DFT results

r2SCAN predicts that Co2TaB2 (space group No. 139) has a ρ_calc of 11.23 g/cc, an energy relative to competing phases of 4 meV/atom, a cohesion energy of 6.46 eV/atom and a D(EF) of 0.49 per eV per atom.
r2SCAN gives Hf3La4O12 (space group No. 148) a ρ_calc of 8.20 g/cc, an energy relative to competing phases of 37 meV/atom and a cohesion energy of 7.42 eV/atom.